Calculations on Nd6Ge3S14 (space group P3) with r2SCAN+rVV10 yield a ΔH<sub>f</sub> of -1.74 eV per atom. With HSE06, we obtain for MgAg<sub>2</sub>SiS<sub>4</sub> (space group I-42m) a ΔH<sub>f</sub> of -0.76 eV per atom. Calculations on Y<sub>4</sub>Ge<sub>2</sub>N (space group I4/mmm) with r2SCAN yield a ΔH<sub>f</sub> of -1.15 eV per atom. Calculations on zincite (ZnO) with B3LYP yield a ΔH<sub>f</sub> of -1.67 eV per atom. In experiments on it, the formation enthalpy is -350.46 kJ/mol (single crystal, 298.15 K, calorimetry). Calculations on MoNiP2 (space group P63/mmc) with r2SCAN yield a ΔH<sub>f</sub> of -0.62 eV per atom. Calculations on NbFeO<sub>4</sub> (space group C2/m) with HSE06 yield a ΔH<sub>f</sub> of -2.36 eV per atom. With r2SCAN+rVV10, we obtain for CaZn2Al2 (space group I4/mmm) a ΔH<sub>f</sub> of -0.33 eV per atom. With r2SCAN+rVV10, we obtain for Ga<sub>14</sub>Li<sub>3</sub> (space group R3m) a ΔH<sub>f</sub> of -0.16 eV per atom.